DFT results

Compound  Space group  System  Method  Remark  Result
Ir(211) with adsorbed cyclo-CH<sub>2</sub>CH<sub>2</sub>CH<sub>2</sub>CH<sub>2</sub>CH<sub>2</sub>CH<sub>2</sub>CH<sub>2</sub>CH<sub>2</sub>  -  -  r2SCAN+rVV10//rev-vdW-DF2  the same calculation in rev-vdW-DF2 missed its lab check  adsorption energy (negative if bound) -1.28 eV; formation energy (against CH4(g) and H2(g)) 4.91 eV
the gas-phase oxidative addition CoCp(CO) + H2 → CoH2Cp(CO)  -  -  PW6B95-D3(BJ)//ωB97X-D3(BJ)  the same calculation in ωB97M-V missed its lab check on transition metals' reaction enthalpies  reaction enthalpy at 298 K -4.8 kJ/mol
clean AlN(10-10) surface  -  etch step Br2(g) → Br (on 1 Al and 1 N) + Br (on 1 Al) (Br2 breaking its Br-Br bond), 0.93 nm² supercell  r2SCAN+rVV10  -  zero-point correction to the activation barrier (from the adsorbed state) -0.02 eV; zero-point correction to the transition-state energy (relative to the separated reactants) 0.00 eV; zero-point correction to the adsorption energy before reaction 0.01 eV; zero-point correction to the reaction energy (from the separated reactants to the product) -0.01 eV
monoclinic hafnium oxide  P2<sub>1</sub>/c  Cu atom occupying a Hf lattice site (Cu<sub>Hf</sub>), charge -1, spin 1, about C1 symmetry, nucleus: O with 1 Cu at 1.92 Å and 2 Hf at 2.03 to 2.10 Å, 1.92 Å from the atom with the most spin, mean of 2 alike  r2SCAN on HSE06 geometries  the ground state is unsure  quadrupole coupling eQVzz/h of ¹⁷O -4.66 MHz; net spin on the atom (in its Voronoi cell) 0.178 electrons
SiO<sub>2</sub> on polar-face GaN  -  mean line of the regular Si atoms inside the amorphous SiO2 in a stack  r2SCAN ΔSCF on HSE06 geometries  one small model of the interface  core-level Si 2p binding energy (from the valence band maximum of GaN, calibrated to one measured line) 101.21 eV
clean TiN(100)  -  reaction [C2H3O2]* + Ru(dmbd)(CO)3 → [C2H3O2]Ru(dmbd)(CO)2* + CO (Ru(dmbd)(CO)3 = tricarbonyl(2,3-dimethylbutadiene)ruthenium) at a full inhibitor layer of acetic acid (bound by AcOH → C2H3O2* + ½ H2; 5.6 per nm²), 1.78 nm² surface unit cell  optB88-vdW//r2SCAN+rVV10  not checked against measurements; from a constrained structure, not a true saddle  transition-state energy (relative to the separated reactants) 3.69 eV
amorphous SiO<sub>2</sub> surface with an OH density of 4.1 nm⁻²  -  MoCl5 adsorbed on a full inhibitor layer of bis(dimethylamino)dimethylsilane (bound by SiMe2(NMe2)2 + H* → SiC4H12N* + C2H7N; 2.1 per nm²), less one molecule per cell,, 1.45 nm² supercell, gas pressure 10 Pa  transition-state theory on HSE06-D3(BJ)//r2SCAN+rVV10  not checked against measurements; a better pose may have been missed; one patch of a glass that a learned potential made; the reference layer relaxed to a lower form; the slab has a lower form; with estimated vibrations  log10 of the equilibrium fractional coverage by the intact molecule, ignoring reactions (400 °C) -7.6
CNH<sub>2</sub>* decomposition to NH<sub>2</sub>* and C* over Si/Ti-terminated TiSi<sub>2</sub>(131) (C54 phase, a < b < c)  -  -  optB88-vdW//rev-vdW-DF2  the same calculation in rev-vdW-DF2 missed its lab check; the surface itself rearranges  activation barrier from the adsorbed reactant 0.99 eV
aqueous [Ta(CH3O3S)(OH)4(H2O)]  -  distorted octahedral, singlet, ligand bound by 1 sulfuryl O; ligand, in any protonation state: methanesulfonate  ωB97M-V/SMD//B3LYP-D4 with no outer waters  -  HOMO energy -10.862 eV; LUMO energy (may be a diffuse state) 0.648 eV; continuum solvation energy -169.5 kJ/mol; dipole moment 12.65 D
bare Si(100), with buckled dimers (p(2×2))  -  reacted SiH2I2 (split into H2ISi (on Si) and I (on Si)), coverage 0.85 per nm²  r2SCAN on r2SCAN+rVV10 geometries  other products may be lower  shift of the vacuum level by the adsorbate (relative to the adsorbate-free surface) -0.41 eV
an isolated pair of neutral C and Sn atoms  -  lowest electronic state found, relative to the separate atoms  scalar-relativistic Hartree-Fock  not checked against measurements  interaction energy (0.45 Å apart) 867.4 eV; interaction energy (0.5 Å apart) 648.2 eV; interaction energy (0.6 Å apart) 366.0 eV; interaction energy (0.7 Å apart) 213.4 eV; interaction energy (0.8 Å apart) 129.8 eV; interaction energy (0.9 Å apart) 81.79 eV
glassy InGaZnO<sub>4</sub>  -  O atom (of a hydroxyl; neighbours Zn at 2.08 Å (which has 4 O), Ga at 2.13 Å (5 O), In at 2.18 Å (5 O); H at 0.974 Å; 0.97 Å from the defect) at interstitial H (charge +1; as a hydroxyl; nearest metals Zn at 2.5 Å, Ga at 2.5 Å, In at 2.6 Å, In at 3.4 Å and In at 3.4 Å), broadening of 1 eV, energy axis shifted so the ZnO peak matches experiment  LAK with a full core hole on r2SCAN geometries  not checked against measurements; a learned potential made the glass  peak cross-section of the O K-edge absorption (1st of 2 peaks) 1.52 Mb; peak cross-section of the O K-edge absorption (2nd of 2 peaks) 0.93 Mb
5-layer stack of BN in Ab Ba Cb Bc Cb stacking  -  site letters run upward through the stack, cations lowercase and anions uppercase  r2SCAN+rVV10  not checked against measurements  interlayer binding energy (per interface) 21.40 meV/Å²; electrostatic potential step (vacuum above minus below) -125.2 mV; out-of-plane 2D polarization (positive upward) -1.109 pC/m
clean Cu(111)  -  N atom (in C2H6N; bonded to 2 C, and to 2 Cu of the surface) of the adsorbed product of the step SiMe3* → SiMe2* + Me* (earlier: SiMe3(NMe2) dissociates at its bond to NMe2), surface coverage 1.14 nm⁻²  PBEsol ΔSCF on r2SCAN+rVV10 geometries  its lab check passed, but had no case like this; the product may have lower forms  core-level N 1s binding energy (from the Fermi level, calibrated to one measured line) 397.91 eV
amorphous In-Ga oxide (In:Ga = 3:1)  -  O atom (bonded to 4 In at 2.06 to 2.20 Å), defect-free, quenched sample 1  r²SCAN  such values missed their lab check; a learned potential made the glass; the sign means little, as η is near 1  quadrupole coupling C_Q of ¹⁷O -1.27 MHz; field-gradient asymmetry η 0.93
gas-phase dissociative electron attachment e⁻ + WO2(OiPr)2 → WO(OiPr)2 + O⁻  -  -  PBE0-D3(BJ)//ωB97X-D3(BJ)  not checked against measurements  thermochemical threshold energy at 0 K 5.59 eV
O at an interstitial site in amorphous In-Ga-Zn oxide (In:Ga:Zn = 3:1:2 at. ratio)  -  site with a peroxide configuration at q = 0, O–Zn = 2.16 Å and O–In = 2.21, 2.40 Å on one O, O–In = 2.12, 2.25 Å on the other  HSE  a learned potential made the glass; not checked against measurements, and a related check on crystals missed; a single hole may be bound too weakly; one site in one model; includes a lasting rearrangement of the glass  effective correlation energy U -0.77 eV
adsorbed CCHCHCHCCC on Al/Co-terminated CoAl(110)  -  -  r2SCAN+rVV10//rev-vdW-DF2  the same calculation in rev-vdW-DF2 missed its lab check; the slab's lower magnetic state isn't used  formation energy (against CH4(g) and H2(g)) 9.75 eV
MgCp2 adsorbed on Ru(0001), with a quarter layer of O in hcp hollows (2×2)  -  coverage 0.99 × 10¹⁴ cm⁻², molecular state  rev-vdW-DF2  partly dissociated, with a bond stretched by over 18%  shortest bond from adsorbate Mg to surface O 1.99 Å
SnRhLu  P-62m  crystal structure from r2SCAN  PBEsol + Boltzmann transport with a constant mean free path  the same calculation in r2SCAN missed its lab check  apparent carrier density from the size of the mean Hall coefficient at 295 K 1.98 ×10²² cm⁻³; Hall mobility at 295 K per nm of mean free path 1.79 cm²/(V s)
the reaction CNH2* → CNH* + H* on Si-terminated TiSi(210) (axes b < c < a)  -  -  harmonic transition-state theory on r2SCAN+rVV10//rev-vdW-DF2  the same calculation in rev-vdW-DF2 missed its lab check on barriers  log10 of the forward rate constant in s⁻¹ (200 °C) 2.6; log10 of the forward rate constant in s⁻¹ (300 °C) 4.5; log10 of the forward rate constant in s⁻¹ (400 °C) 5.9; log10 of the backward rate constant in s⁻¹ (300 °C, per site at unit coverages) 6.4
gas-phase dissociative ionization e⁻ + Se(tBu)Cl → Se(tBu) + Cl⁺ + 2 e⁻  -  -  ωB97M-V//ωB97X-D3(BJ)  not checked against measurements  thermochemical threshold energy at 0 K 15.73 eV
zinc-blende gallium arsenide  -  Al interstitial defect (Al<sub>i</sub>), charge state +3  r2SCAN + T-matrix  not checked against measurements; the defect's scattering is probably a little low; a weak resonance can come from the cell's size  resonant phonon-scattering frequency 4.2 THz
H-covered GaP(001)-2×2  -  reaction PH3(g) + H* → PH2* + H2(g) (exchange with a surface group; the molecule's H atom bonds to the surface group's H atom, and the rest of the molecule stays on the surface) at a surface P atom, one H on each dimer, 1.18 nm² cell  r2SCAN+rVV10  not checked against measurements  activation barrier (from the adsorbed state) 1.95 eV; transition-state energy (relative to the separated reactants) 1.64 eV; reverse barrier (from the adsorbed products) 1.29 eV; overall barrier (largest rise from any state to a later one, desorption included) 1.95 eV
TiF<sub>3</sub>Cl⁻(g) → TiF<sub>2</sub>Cl(g) + F⁻(g)  -  -  ωB97M-V//ωB97X-D3(BJ)  not checked against measurements  dissociation energy at 0 K 4.32 eV
wurtzite AlN with 8.33% In on the cation sublattice  -  (0001)-oriented film at -3% biaxial strain, single Al<sub>44</sub>In<sub>4</sub>N<sub>48</sub> special quasirandom structure  r2SCAN+rVV10  -  mean Born effective charge of Al (perpendicular to c) 2.53 e; mean Born effective charge of Al (along c) 2.67 e; mean Born effective charge of In (perpendicular to c) 2.58 e; mean Born effective charge of In (along c) 2.75 e; mean Born effective charge of N (perpendicular to c) -2.54 e; mean Born effective charge of N (along c) -2.68 e
the Σ17 (334)[1-10] symmetric tilt grain boundary in bcc Fe  -  -  RPBE  the same calculation in r2SCAN missed its lab check  grain boundary energy 1.474 J/m²
amorphous In-Ga oxide (In:Ga = 1:2)  -  Ga atom (bonded to 5 O; 3.11 Å from the defect) at interstitial H (charge -1; as H on metal; nearest metals Ga at 1.5 Å, In at 3.0 Å, In at 3.0 Å, Ga at 3.1 Å and Ga at 3.2 Å)  LAK on r2SCAN geometries  such values missed their lab check; a learned potential made the glass; usually not the lowest form at this charge  quadrupole coupling C_Q of ⁷¹Ga 17.8 MHz
amorphous Al<sub>2</sub>O<sub>3</sub> surface with an OH density of 7.2 nm⁻²  -  MoOCl4 adsorbed on a full inhibitor layer of ethanol (bound by EtOH + OH* → C2H5O* + H2O; 5.4 per nm²), less one molecule per cell,, 1.11 nm² surface unit cell  transition-state theory on rev-vdW-DF2//r2SCAN+rVV10  not checked against measurements; one patch of a glass that a learned potential made; the slab has a lower form; with estimated vibrations  Arrhenius activation energy of molecular desorption (400 °C) 0.73 eV; log10 of the rate constant of molecular desorption in s⁻¹ (250 °C) 10.4; log10 of the rate constant of molecular desorption in s⁻¹ (400 °C) 12.0; log10 of the rate constant of molecular desorption in s⁻¹ (550 °C) 13.0
cod adsorbed on Al-terminated θ-CuAl2(001)  -  cod: 1,5-cyclooctadiene  detailed balance with unit sticking on optB88-vdW//rev-vdW-DF2  the same calculation in rev-vdW-DF2 missed its lab check on binding energies  log10 of the desorption rate constant in s⁻¹ (200 °C) 3.5; log10 of the desorption rate constant in s⁻¹ (300 °C) 6.0; log10 of the desorption rate constant in s⁻¹ (400 °C) 7.7
monoclinic (P21/c) HfO2 with Sr on 3.12% of the cation sites and compensating vacancies on 1.56% of the O sites  -  clamped to the polar phase's (111) plane at -2% biaxial strain, in its own lowest orientation, one quasi-random Hf31SrO63 cell  GGA-PBEsol  not checked against measurements; the monoclinic phase is strongly distorted  mean static permittivity (at fixed strain) 22.3; static permittivity normal to the film (at fixed strain, with its long axis at about 55° to the film's normal, its twofold axis at about 55° to the film's normal and the normal within its acute angle) 22.0; mean optical permittivity 4.90; lowest principal static permittivity (at fixed strain) 16.2; middle principal static permittivity (at fixed strain) 22.1; highest principal static permittivity (at fixed strain) 28.6
one Hf atom filling a single Al vacancy 4.2 Å beneath the Al/Ni-terminated (110) facet of NiAl  -  -  rev-vdW-DF2  this method missed its lab check on pure metals  substitution energy (Hf taken from solid Hf, Al returned to solid Al) 0.73 eV